{"compound": "a-SiO₂ surface at a coverage of 4.1 OH/nm²", "system": "band of the Hf-O stretch of OH bonded to Hf (mixed with the motion of the slab's own bonds; the lower in wavenumber of 2 such; one mode per cell) at the reacting site after the step O-H* + O-Hf(OH)3* → (O)2Hf(OH)2* + H2O (earlier: HfCl4 binds at O-H and loses Cl as HCl, then H2O replaces the grafted group's Cl with OH, releasing HCl (three times)), cell area 1.5 nm²", "method": "r2SCAN+rVV10", "remark": "one small patch, and a learned potential made the glass; the product may have lower forms; less sure, as it couples to atoms that were held", "proportion of the band due to the named motion [%]": 49}